Calculated properties

Calculations on LaMg2Pd (space group Cmcm) with r²SCAN yield a formation energy from the elements of -0.55 eV per atom.
Calculations on ErNiGeH (space group P-3m1) with r²SCAN yield a formation energy from the elements of -0.71 eV per atom.